Computed values

Si(100)-(2×1):Br with one Br on each dimer atom, etch step (*Si)2(*SiBr)SiBr + HBr(g) → (*Si)(*SiBr)SiBr2 + *SiH (HBr breaking the Si-Si back bond), 1.18 nm² cell | rev-vdW-DF2//r2SCAN+rVV10 (remark: r2SCAN+rVV10 missed its lab check on barriers; a higher saddle may lie on the way; other bonds change too) | ΔE‡ relative to the adsorbed state: 2.04 eV | apparent activation barrier relative to the separated reactants: 1.87 eV | effective activation energy Ea,eff (largest uphill climb from any state to a later one): 2.04 eV